formula, symmetry, theory, result
NaMgPd2, P4/mmm, DFT (r2SCAN), phonon-limited resistivity at 300 K along the best direction 2.61 μΩ cm; ratio of the highest to the lowest resistivity by direction 1.58; phonon-limited resistivity at 77 K by Ziman's formula in r2SCAN 0.58 μΩ cm; rise of the phonon-limited resistivity with temperature at 300 K in r2SCAN 0.35 % per K; Drude lifetime of the electrons at 300 K in r2SCAN 41.4 fs; plasma energy in r2SCAN 6.31 eV
LaIr2Ge2, I4/mmm, DFT-PBEsol, phonon-limited resistivity at 300 K along the best direction 10.90 μΩ cm; ratio of the highest to the lowest resistivity by direction 3.35; resistivity at 300 K of a square wire 8 nm wide 18.1 μΩ cm
ZrNiPt2, I4/mmm, DFT-PBEsol, phonon-limited resistivity at 300 K along the best direction 14.69 μΩ cm; ratio of the highest to the lowest resistivity by direction 1.01; phonon-limited resistivity at 77 K by Ziman's formula 2.53 μΩ cm; rise of the phonon-limited resistivity with temperature at 300 K 0.35 % per K; Drude lifetime of the electrons at 300 K 19.7 fs; plasma energy in PBEsol 4.11 eV
Ni3HgBiS2, R-3m, DFT-PBEsol, phonon-limited resistivity at 300 K along the best direction 27.39 μΩ cm; ratio of the highest to the lowest resistivity by direction 4.48; phonon-limited resistivity at 77 K by Ziman's formula 6.64 μΩ cm; rise of the phonon-limited resistivity with temperature at 300 K 0.36 % per K; Drude lifetime of the electrons at 300 K 12.9 fs; plasma energy in PBEsol 3.20 eV